Formula; System; Method; Remark; Result
glassy La0.64Si0.36O1.372N0.205; -; r²SCAN; a learned potential made the glass; energy of formation -3.195 eV/atom
amorphous In31Sn27Ga23Zn19 oxide; -; r2SCAN+rVV10; a learned potential made the glass; "ion-clamped dielectric constant 4.22; static dielectric constant ε0 15.7"
amorphous Sn34Ga33Zn33 oxide; -; r2SCAN+rVV10; a learned potential made the glass; "ion-clamped dielectric constant 4.07; static dielectric constant ε0 14.2"
amorphous HfSiO4; Fe on Hf's site, mean over sites, Fermi level at the valence band's top, against bcc Fe and hcp Hf; r²SCAN; "the same calculation in HSE06 failed its lab check; a learned potential made the glass"; "formation energy E^f[X^q] at q = +1 7.50 eV; formation energy E^f[X^q] at q = 0 7.44 eV; formation energy E^f[X^q] at q = -1 8.60 eV; formation energy E^f[X^q] at q = -2 11.74 eV; formation energy E^f[X^q] at q = -3 16.51 eV"
glassy Hf0.54Zr0.46O1.15N0.567; -; r2SCAN+rVV10; a learned potential made the glass; "mean Born effective charge of hafnium 4.99 e; mean Born effective charge of nitrogen -3.37 e; mean Born effective charge of oxygen -2.72 e; mean Born effective charge of zirconium 5.11 e"
non-crystalline Co49Fe24Zr15Si12; -; r²SCAN; a learned potential made the glass; "cv (harmonic, 500 K) 0.407 kJ/(kg K); cv (harmonic, 600 K) 0.411 kJ/(kg K)"
amorphous Sb58Se42; -; r2SCAN+rVV10; "a learned potential made the glass; this method failed its lab check; its conductivities tend to be low"; thermal conductivity at 600 K from Allen-Feldman theory 0.176 W/(m K)
glassy (ZrO2)0.6(SrO)0.4; -; r2SCAN+rVV10; a learned potential made the glass; "density (d) 4.966 g cm⁻³; Young modulus 95.850 GPa; ⟨CN_cation⟩ 6.335; average distance between bonded atoms 2.313 Å; formation energy E_f -3.531 eV/atom"
glassy (SiO2)0.667(B2O3)0.167(Na2O)0.167; -; r2SCAN+rVV10; "a learned potential made the glass; the cells have voids"; mass per unit volume 2.20 g cm⁻³
glassy Ge7Te31Se62; -; r2SCAN+rVV10; a learned potential made the glass; mass per unit volume 4.82 g cm⁻³
amorphous Si48Ge20Al17Ca15 oxide; -; r2SCAN with HSE06's shift; a learned potential made the glass; "computed Tauc gap 5.564 eV; RI at 633 nm 1.579"
glassy (La2O3)0.653(ZrO2)0.347; -; r2SCAN+rVV10; a learned potential made the glass; "cv (harmonic, 100 K) 0.177 kJ/(kg K); cv (harmonic, 150 K) 0.250 kJ/(kg K); cv (harmonic, 200 K) 0.299 kJ/(kg K); cv (harmonic, 250 K) 0.332 kJ/(kg K); cv (harmonic, 300 K) 0.353 kJ/(kg K); cv (harmonic, 400 K) 0.379 kJ/(kg K)"